Q: What does optB88-vdW//rev-vdW-DF2 give for CH₃CH₂CH₂* → CH₃CH₂CH* + H* on the Mo/Si-terminated (110) surface of tetragonal MoSi₂ (remark: not checked against measurements)?
A: The ΔEr (each adsorbed species calculated separately) is 0.05 eV.

Q: What does PBE0-D3(BJ) on r²SCAN+rVV10 geometries give for the reaction Si-O + HBr → Si-Br + H-O of one molecule with one Si-O bond in normal-density amorphous SiO₂ generated by bond switching (attack on Si bonded to 4 O, cleaving one typical 1.61 Å bond to O that bridges 2 Si at 146°) (remark: the same calculation in r2SCAN+rVV10 missed its lab check on reaction energies; the glass is a bond-switching model; the attacked bond doesn't fully break)?
A: The reaction energy relative to the gas-phase molecule and the pristine glass (negative = exothermic) is 1.39 eV.

Task: estimate the RPBE//r²SCAN+rVV10 result for the etch step *SbH2 + *SbH → *Sb + SbH3(g) (SbH3 forming from SbH2 and a neighbouring SbH; once the site has reacted with 3 HBr) on (110) face of GaSb with no preadsorbed species (simulation box with 1.58 nm² in-plane area) (remark: not checked against measurements; other bonds change too; the initial surface may have a lower form).
Answer: energy change on reaction to the separated products 0.67 eV, reaction energy (to the separated products, at the best site found) -0.12 eV and ΔE to the adsorbed products, before desorption 0.83 eV

Q: What does rev-vdW-DF2 give for the reaction HI* → H* + I* on Ir(111) precovered with 1.9 hfac per nm² (1.61 nm² cell, hfac: hexafluoroacetylacetonate) (remark: not checked against measurements)?
A: The ΔEr (each adsorbed species calculated separately) is -1.59 eV.

Q: What does r²SCAN+rVV10 give for the etch step *Ga + *AsH2 + HBr(g) → *Ga-Br + AsH3(g) (HBr turning AsH2 into AsH3, with its Br going to Ga; once the site has reacted with 2 HBr) on (110) face of In₀.₅Ga₀.₅As with no preadsorbed species (simulation box with 1.46 nm² in-plane area) (remark: not checked against measurements; other bonds change too; the alloy is an ordered stand-in)?
A: The reaction energy from separated reactants to separated products at the most favorable site found is -0.84 eV.

Task: estimate the RPBE//rev-vdW-DF2 result for the reaction Ru(CH3C(CH)CHC(CH2)CH3)* → Ru* + CH3C(CH)CHC(CH2)CH3* on Ru(10-15) precovered with 13.3 O per nm² (1.35 nm² cell) (remark: this method puts whole depositions too far uphill; the layer rearranges into a higher form than its reference, and a lower one may exist; the search may have missed a lower arrangement of the layer).
Answer: ΔEr (each adsorbed species calculated separately) 1.94 eV

Q: What does r²SCAN+rVV10//rev-vdW-DF2 give for the surface reaction ZrBr₄* + AlCl₂* → AlBrCl₂* + ZrBr₃* on an Al-terminated (110) slab of D0_23 ZrAl₃ (remark: this method puts whole depositions too far uphill)?
A: The ΔEr (each adsorbed species calculated separately) is 0.44 eV.

Q: What does RPBE//r²SCAN+rVV10 give for the etch step (*Si)SiF3 + F(g) → *Si• + SiF4(g) (F• breaking the last Si-Si back bond) on Si(111) terminated with one H per outermost Si atom (periodic surface cell, 1.15 nm² in area) (remark: not checked against measurements; its electronic state is in doubt)?
A: The energy of the adsorbed products relative to the separated reactants, before desorption is -3.77 eV and the desorption energy of the product molecule is -0.11 eV.

Task: estimate the rev-vdW-DF2//r²SCAN+rVV10 result for the etch step (*N)2(*NH)Si(NH2) + HF(g) → (*N)(*NH)SiF(NH2) + *NH (HF breaking the Si-N back bond (to *N)) on β-Si₃N₄(0001) passivated by 6.0 NH₂ and 6.0 NH per nm² (periodic surface cell, 1.50 nm² in area) (remark: not checked against measurements).
Answer: energy change from the separated reactants to the product 0.06 eV and ΔE (separated reactants → product, best site) -0.27 eV

Task: estimate the rev-vdW-DF2 result for the reaction NH* + O* → OH* + N* on Rh(100) (remark: not checked against measurements).
Answer: ΔEr (each adsorbed species calculated separately) 0.17 eV

Q: What does RPBE//rev-vdW-DF2 give for the reaction Al(hfac)I* → Al(hfac)* + I* on Al/Cu-terminated η2-CuAl(001) (axes b < c < a) (hfac: hexafluoroacetylacetonate) (remark: this method puts whole depositions too far uphill)?
A: The ΔEr (each adsorbed species calculated separately) is 0.41 eV.

Q: What does rev-vdW-DF2 give for CH₃N* → CH₂N* + H* on the Sc/Si-terminated ScSi(010) surface (lattice constants c < a < b) (remark: not checked against measurements)?
A: The ΔEr (each adsorbed species calculated separately) is -0.01 eV.

Q: What does rev-vdW-DF2 on r²SCAN+rVV10 geometries give for the reaction Se-Se + HF → Se-F + H-Se of one molecule with one Se-Se bond in a-As₂Se₃ (typical homopolar bond of 2.33 Å, target Se with 1 Se and 1 As neighbours, departing Se with 1 Se and 1 As neighbours, making 103° with the bond) (remark: the same calculation in r2SCAN+rVV10 missed its lab check on reaction energies; a learned potential made the glass)?
A: The reaction energy relative to the gas-phase molecule and the pristine glass (negative = exothermic) is 1.33 eV.

Q: What does optB88-vdW//rev-vdW-DF2 give for the reaction Al(C2H5)I2* → Al(C2H5)I* + I* on Al/Cu-terminated θ-CuAl2(101) (remark: this method puts whole depositions too far uphill)?
A: The ΔEr (each adsorbed species calculated separately) is -0.05 eV.

Task: estimate the optB88-vdW//rev-vdW-DF2 result for the reaction MoO2Br2* + H* → MoO2Br* + HBr* on Si-terminated Mo5Si3(110) (remark: this method puts whole depositions too far uphill).
Answer: ΔEr (each adsorbed species calculated separately) 1.20 eV

Q: What does r²SCAN+rVV10//rev-vdW-DF2 give for RuCl(CO)₃* dissociation into RuCl(CO)₂* and CO* on the Al/Ru-terminated RuAl(110) surface (remark: this method puts whole depositions too far uphill; the slab's lower magnetic state isn't used)?
A: The ΔEr (each adsorbed species calculated separately) is 0.04 eV.